formula  case  method  remark  standard deviation of the full EPR spectrum due to In, Ga and H hyperfine splittings [mT]  root-mean-square width of the entire electron spin resonance spectrum arising from indium, gallium and hydrogen hyperfine interactions (neglecting the nucleus that broadens it most) [mT]  spin participation ratio (as a fraction of a cell of about 180 atoms)
amorphous In-Ga-O with In:Ga = 3:1  O vacancy with one H 3.9 Å away (charge 0; as H on metal; the missing O was bonded to 1 In and 2 Ga; the metals nearest to the vacant site are Ga at 1.4 Å, In at 2.2 Å, In at 2.5 Å, In at 2.6 Å and In at 3.6 Å)  LAK on r2SCAN geometries  not checked against measurements; a learned potential made the glass; this form is never the stable one in HSE06  64.5  44.1  0.052